[harmonic transition-state theory on rev-vdW-DF2] dissociation of adsorbed SiHI2 into adsorbed SiHI and I on Si/Ti-terminated C54 TiSi2(131) (a < b < c setting) (remark: this method missed its lab check on barriers): log10 of the forward rate constant in s⁻¹ at 200 °C = 12.2, log10 of the forward rate constant in s⁻¹ at 300 °C = 12.3, log10 of the forward rate constant in s⁻¹ at 400 °C = 12.4, common logarithm of the rate constant of the back reaction in s⁻¹ per site, at 300 °C and unit coverages = 5.9
[PBEsol on rescaled r2SCAN geometries] Co in Fm-3m, Mn-H pair (Mn on Co's site and interstitial H), 108-site supercell (remark: not checked against measurements; only an order of magnitude, with no vibrational entropy): equilibrium log₁₀[c_pair/(c_1 c_2)] in dilute solution at 100 °C (c_1 and c_2 for unpaired atoms, all concentrations per host atom) = 1.7, equilibrium log₁₀[c_pair/(c_1 c_2)] in dilute solution at 400 °C (c_1 and c_2 for unpaired atoms, all concentrations per host atom) = 1.4
[r²SCAN] amorphous In-Ga-O with In:Ga = 1:2, Ga atom (bonded to 5 O; 2.55 Å from the defect) at interstitial H (charge -1; as H on metal; nearest metals Ga at 1.5 Å, Ga at 2.5 Å, Ga at 3.0 Å, Ga at 3.1 Å and Ga at 3.3 Å) (remark: not checked against measurements; a learned potential made the glass; usually not the lowest form at this charge; without the cell's charged background, about 0.2 eV higher per unit of positive charge; with the core hole its sign may differ): initial-state Ga 1s core-level shift (CLS) from the mean Ga binding energy in the defect-free film = -0.11 eV, Ga 1s binding energy shift without final-state effects, relative to the same atom in the absence of the defect = -0.20 eV
[r²SCAN] hexagonal La2O3 in P-3m1, Al on La's site next to Ge on La's site, charge -1: O Bader charge (one atom, 3.6 Å from the defect center) = -1.41 e, average net Bader charge of 2 oxygen atoms at a distance of 4.4 Å from the defect centre = -1.40 e, O Bader charge (one atom, 4.5 Å from the defect center) = -1.40 e, O Bader charge (one atom, 4.9 Å from the defect center) = -1.37 e, La Bader charge (one atom, 5.0 Å from the defect center) = 2.09 e, O Bader charge (one atom, 5.3 Å from the defect center) = -1.41 e